formula	symmetry	system	theory	result
Ag2Au4Pd5	P-1	-	HSE06 hybrid DFT	calculated band gap 0.00 eV
Sn2Al2Ba	P4/nmm	neutral vacancy on the barium sublattice, 30-atom cell, from the pure elements	r2SCAN meta-GGA	formation energy 2.71 eV